DFT results

tetragonal ordered Hg₀.₅Zn₀.₅Te (P4̄m2) by MACE-MPA-0+D3(BJ) (machine-learned potential) => softest optical mode frequency at q = 0 (negative if unstable) 26.31 cm⁻¹
KAl4O6I (P6/mmm) by LDA => softest optical mode frequency at q = 0 (negative if unstable) -91.18 cm⁻¹